r2SCAN run on cubic Mo3Si (Pm-3n), Cr3Si-type, (001)[110] shear, other stress components relaxed finished: separation of the molybdenum–silicon neighbours most extended by the load when sheared to 0% strain = 2.731 Å, separation of the molybdenum–silicon neighbours most extended by the load when sheared to 1.4% strain = 2.743 Å, separation of the molybdenum–silicon neighbours most extended by the load when sheared to 3.5% strain = 2.762 Å, separation of the molybdenum–silicon neighbours most extended by the load when sheared to 7% strain = 2.798 Å, separation of the molybdenum–silicon neighbours most extended by the load when sheared to 10.5% strain = 2.838 Å, separation of the molybdenum–silicon neighbours most extended by the load when sheared to 14% strain = 2.884 Å